At the DFT-LDA level, the (001) face of monoclinic Ru2GeSi (space group P21) (4.8 Å thick film) (remark: doubtful: it includes the strain energy of another functional's geometry) shows a surface energy of 2.51 J/m2.
At the vdW-DF-cx level, the (11-20) face of hexagonal NiPt (space group P-6m2) (9.5 Å thick film) (remark: doubtful: it includes the strain energy of another functional's geometry) shows a surface energy of 2.53 J/m2.
At the DFT-LDA level, the (11-20) face of trigonal Al2AsP (space group P3m1) (9.9 Å thick film) (remark: doubtful: it includes the strain energy of another functional's geometry) shows a surface energy of 0.90 J/m2.
According to PET-OMat-S (machine-learned potential), the (11-20) face of rhombohedral Cd5S3SeTe (space group R3m) (6.4 Å thick film) has a surface energy of 0.28 J/m2.
According to GGA-PBE, the (100) face of monoclinic Sc5AlN6 (space group C2/m) (6.7 Å thick film) has a surface energy of 1.06 J/m2.
According to PET-MAD-S 1.6 (machine-learned potential), the (001) surface of CdSb4 (space group P21/c) (13.6 Å film) has a surface energy of 0.42 J/m2.
According to SevenNet-0 (machine-learned potential), the (110) face of tetragonal TiZrCN (space group P4/mmm) (9.0 Å thick film) has a surface energy of 1.25 J/m2.
According to GGA-PBE, the (100) face of monoclinic CoCu (space group C2/m) (12.3 Å thick film) has a surface energy of 1.71 J/m2.